InGaZnO<sub>4</sub> in the amorphous state, O atom (bonded to 1 In, 1 Ga and 1 Zn; 2.52 Å from the defect) at interstitial H (charge +1; as a hydroxyl; nearest metals Ga at 2.4 Å, Zn at 2.5 Å, Zn at 2.7 Å, Zn at 2.8 Å and Ga at 2.9 Å)
functional: LAK on r2SCAN geometries
remark: such values missed their lab check; a learned potential made the glass; includes a lasting rearrangement of the glass
C_Q(¹⁷O): 5.04 MHz